## strontium cobalt boride SrCo₂B₂ (I4/mmm)
r2SCAN results
average interband ε₂ between 800 and 2500 nm: 17

## VRhGe (P4/nmm)
r2SCAN results
average interband ε₂ between 800 and 2500 nm: 31

## ZrNbMn₂ intermetallic (P4/mmm)
r2SCAN results
average interband ε₂ between 800 and 2500 nm: 29

## ScNi₈ intermetallic (I4/mmm)
r2SCAN results
average interband ε₂ between 800 and 2500 nm: 48

## SmZn₅ intermetallic (P6/mmm)
r2SCAN results
average interband ε₂ between 800 and 2500 nm: 26

## Ti4Mn3Co (P4/mmm)
r2SCAN results
average interband ε₂ between 800 and 2500 nm: 36

## LaTa₂Ru₃ intermetallic (P4/mmm)
r2SCAN results
average interband ε₂ between 800 and 2500 nm: 28

## MgPd5Ag4 (P4/mmm)
r2SCAN results
average interband ε₂ between 800 and 2500 nm: 21